Simulation summary

According to PBEsol, LiNaGeTeO6 (R3, rhombohedral) has a modulus of rigidity (Hill average) of 34.31 GPa, a VRH Young's modulus of 84.20 GPa, a C11 of 231.5 GPa, a C12 of 91.77 GPa, a C13 of 8.50 GPa and a C33 of 26.12 GPa.
At the SevenNet-l3i5 (machine-learned potential) level, In5AlAs4Sb2 (C222, orthorhombic) shows a modulus of rigidity (Hill average) of 18.68 GPa, a VRH Young's modulus of 49.43 GPa, a maximum zone-centre phonon frequency ω_max of the modelled cell of 293.4 cm-1, an excess enthalpy over a mechanical mixture of I-4m2 In3As2Sb and I-4m2 Al3As2Sb of -10.65 meV/atom, a ν_VRH of 0.323 and a HV (empirical estimate) of 2.820 GPa.
According to r2SCAN, Al3GaP4 (Pm) has a modulus of rigidity (Hill average) of 51.58 GPa, a VRH Young's modulus of 129.9 GPa, a ν_VRH of 0.259, a HV (empirical estimate) of 7.789 GPa, a longitudinal sound velocity vl (polycrystalline) of 7.550 km s⁻¹ and a polycrystalline transverse sound velocity of 4.307 km s⁻¹.
According to MACE-MPA-0 (machine-learned potential), WTiO5 (Pmn21, orthorhombic) has a modulus of rigidity (Hill average) of 59.47 GPa and a VRH Young's modulus of 157.2 GPa.